First-principles data

With PBEsol on r2SCAN geometries, we obtain for iron substituting for aluminum (FeAl) in scandium trialuminide (Pm-3m) (Δμ_i ≤ 0 and vacancy E_f ≥ 0 as the only bounds on the rich limits, no limits from other compounds) (remark: not checked against measurements) an E_sol(Fe), Al-rich, μ_Fe = E_bulk(Fe) of 0.47 eV and an E_sol(Fe), Sc-rich, μ_Fe = E_bulk(Fe) of -0.16 eV.

With PBEsol on r2SCAN geometries, we obtain for an extra Al atom in amorphous SiO2 with one OH group to six Si (charge +3, Fermi level at mid-gap, mean over cells' lowest sites) (remark: not checked against measurements; the glass is a bond-switching model; the glass settled further in some cells) an insertion energy relative to bulk Al of 3.12 eV and an E_sol (ref. free Al atom) of -0.69 eV.

With r2SCAN+rVV10 on rescaled r2SCAN geometries, we obtain for B trapped at a vacancy of Ti in TiAl (P4/mmm) (B next to 4 Ti and 8 Al, including the vacancy's formation, B taken from B2H6 with release of H2, removed Ti referred to the pure element) (remark: not checked against measurements; run without spin, though r2SCAN would give the crystal moments) a dissolution energy neglecting zero-point vibrations of 1.93 eV.

Calculations on oxygen in an interstitial position (O_i) in purple plague (Fm-3m) (energetically preferred site, O with 2 neighboring Al, referenced to O2 gas) with r²SCAN (remark: not checked against measurements) yield a dissolution energy neglecting zero-point vibrations of -1.86 eV and an E_sol (with ZPE) of -1.83 eV.

With r2SCAN+rVV10, we obtain for one CH4 molecule in SiO2 in a low-density amorphous state (most favorable site in one cell, center to nearest glass atom 3.25 Å before insertion, shortest contact after insertion 2.67 Å for H–O) (remark: not checked against measurements; the glass is a bond-switching model) a solution energy (relative to the free gas, negative if bound) of -0.27 eV and a ZPE term in the dissolution energy of 0.04 eV.

With r²SCAN, we obtain for a substitutional tungsten atom (WRe) in rhenium (P63/mmc) (remark: not checked against measurements) an E_sol(W) vs. bulk W of 0.62 eV.

Calculations on tungsten substituting for tantalum (WTa) in tantalum disilicide (P6222) with optB86b-vdW on r2SCAN geometries (remark: not checked against measurements) yield a solution energy of W relative to bulk W and bulk Ta of 0.68 eV.

With PBEsol on r2SCAN geometries, we obtain for Au on Ti's site in TiAl3 (I4/mmm) (remark: not checked against measurements) a solution energy of Au relative to bulk Au and bulk Ti of 1.47 eV.

Calculations on hafnium substituting for copper (HfCu) in copper dialuminide (I4/mcm) (Δμ_i ≤ 0 and vacancy E_f ≥ 0 as the only bounds on the rich limits, no limits from other compounds) with PBEsol on r2SCAN geometries (remark: not checked against measurements) yield an E_sol(Hf), Cu-rich, μ_Hf = E_bulk(Hf) of 1.94 eV and an E_sol(Hf), Al-rich, μ_Hf = E_bulk(Hf) of 1.41 eV.

With r2SCAN on r2SCAN+rVV10 geometries, we obtain for one H2 molecule in amorphous Nb2O5 (at one cell's lowest site, centred 2.46 Å from the nearest atom of the undisturbed glass, closest contact H to Nb 2.46 Å) (remark: not checked against measurements; a learned potential made the glass) a solution energy (relative to the free gas, negative if bound) of -0.06 eV.

With r²SCAN, we obtain for an extra Sn atom in amorphous Si3N4 (charge 0, mean over cells' lowest sites) (remark: not checked against measurements; a learned potential made the glass; the guest binds to a flaw of the glass in some cells) an insertion energy relative to bulk Sn of 1.99 eV and an E_sol (ref. free Sn atom) of -1.14 eV.

Calculations on one H2O molecule in BPSG (Si28B6P4O75 model, Si:B:P = 14:3:2) (most favorable site in one cell, center to nearest glass atom 1.99 Å before insertion, shortest contact after insertion 1.54 Å for H–O) with PBE0-D3(BJ) on r2SCAN+rVV10 geometries (remark: not checked against measurements; the glass is a bond-switching model) yield a solution energy (relative to the free gas, negative if bound) of -1.00 eV.